Simulation summary

Co2AgPd in P-6m2, -0.8% uniaxial strain along [1-100]
functional: GGA-PBE
D(E) averaged from about 0.4 eV below to about 0.4 eV above E_F: 1.115 states/eV per atom
near-E_F spin polarization: -73.05 %
highest spin moment of any atom: 1.932 μ_B
total energy per atom referenced to zero strain: 0.520 meV atom⁻¹
uniaxial stress σ (positive in tension): -1.482 GPa

trigonal ordered WS0.25Se1.75 in P3m1, trigonal, +1.6% isotropic strain within the (0001) plane
functional: PBE0@PBE
calculated electronic band gap: 1.8 eV

V2AlC MAX phase in P63/mmc, +1% biaxial strain in the (0001) plane
functional: GGA-PBEsol
volume: 12 A^3/atom

orthorhombic O2PtS2Sr2 in Imm2, orthorhombic
functional: GGA-PBE
remark: doubtful
D(E) averaged from about 0.2 eV below to about 0.2 eV above E_F: 0.129 states/eV per atom

LiCl in P63mc, +4.5% shear strain between [0001] and [11-20]
functional: PBE+D3
total energy per atom referenced to zero strain: 1.109 meV atom⁻¹
τ_shear: 0.395 GPa

Bi3N5 in Imm2
functional: PET-OMat-S (machine-learned potential)
formation enthalpy: 1.3 eV atom⁻¹

BaSrNbPbO6 in Pmmm
functional: MACE-MPA-0 (machine-learned potential)
lowest zone-centre optic mode frequency (negative when imaginary): -220.6 cm⁻¹

Ge2Bi2SeSTe3 in Cm
functional: MACE-MPA-0 (machine-learned potential)
volume: 31 A^3/atom

ScNbO4 in P-4m2
functional: MACE-MPA-0+D3(BJ) (machine-learned potential)
remark: without LO-TO splitting
highest-frequency Γ mode without LO–TO splitting: 632 cm⁻¹

tetragonal Cu2HgO4 in I4_1/amd, tetragonal
functional: SevenNet-0 (machine-learned potential)
remark: without LO-TO splitting
highest-frequency Γ mode without LO–TO splitting: 515 cm⁻¹

orthorhombic ordered Sb2S1.5Te1.5 in Immm, orthorhombic
functional: revPBE+D3(BJ)
D(E) averaged from about 0.2 eV below to about 0.2 eV above E_F: 0.599 states/eV per atom

tetragonal Cd2HgTe3 in I-4m2, tetragonal, -2.4% isotropic strain within the (001) plane
functional: DFT-LDA
calculated electronic band gap: 0.0 eV